Computed values

BiSbS3, sheet, +2.4% biaxial strain in its plane by PET-OMat-S (machine-learned potential) => lowest optical phonon frequency at Γ (imaginary shown as negative) 36.99 cm^-1
WC-type NbN (P-6m2), at 10 GPa by PET-OMAD-S (machine-learned potential) => lowest optical phonon frequency at Γ (imaginary shown as negative) 534.8 cm^-1
In<sub>3</sub>TiO<sub>6</sub> (R3) by DFT-PBEsol => lowest optical phonon frequency at Γ (imaginary shown as negative) 107.9 cm^-1
LiInSn2O6 (Pmm2) by MACE-MPA-0+D3(BJ) (machine-learned potential) => lowest optical phonon frequency at Γ (imaginary shown as negative) 50.43 cm^-1
nickel diarsenide (Fm-3m) by DFT-r2SCAN => lowest optical phonon frequency at Γ (imaginary shown as negative) 156.5 cm^-1
Al<sub>3</sub>CuNiRu (P4mm) by PET-OMat-S (machine-learned potential) => lowest optical phonon frequency at Γ (imaginary shown as negative) 118.8 cm^-1
GeBiSbTe4 (No. 119) by DFT-PBEsol => lowest optical phonon frequency at Γ (imaginary shown as negative) -74.40 cm^-1
Al<sub>10</sub>CoW (R-3) by PET-OMat-S (machine-learned potential) => lowest optical phonon frequency at Γ (imaginary shown as negative) 99.06 cm^-1